Simulation summary

According to PBEsol, Sb substituting for S (site 2 of 3) in Cd5ZnS5Se (P2) (1 in 10) (remark: doubtful) has a net spin moment of the cell of 0.333 μB and a largest spin moment on one atom of 0.076 μB.